Calculated properties

wurtzite AlN with Mg on 25% of the cation sites and Sn on 25% of the cation sites, stress-free, one quasi-random Al24Mg12Sn12N48 cell, single domain / r2SCAN+rVV10 (remark: not checked against measurements) / piezoelectric constant e33 1.60 C/m² / piezoelectric constant e31 -0.62 C/m² / piezoelectric constant e15 -0.39 C/m² / piezoelectric constant e31,f of a clamped film -1.18 C/m²
Ca/Nb co-substituted wurtzite GaN with cation-site fractions of 4.17% Ca and 2.08% Nb, zero stress, single Ga$_{45}$Ca$_{2}$NbN$_{48}$ SQS, monodomain state / LDA (remark: not checked against measurements) / piezoelectric constant e33 0.90 C/m² / piezoelectric constant e31 -0.46 C/m² / piezoelectric constant e15 -0.32 C/m² / piezoelectric constant e31,f of a clamped film -0.73 C/m²